DFT results

Task: estimate the MACE-MPA-0 (machine-learned potential) result for ordered Sn0.2Ge0.8Se (Cm) (under biaxial strain of -1% in the (001) plane).
Answer: volume per atom 24.5 A^3/atom

Q: What does DFT-r2SCAN give for Al2O2Te (I4/mmm)?
A: The volume per atom is 13.8 A^3/atom.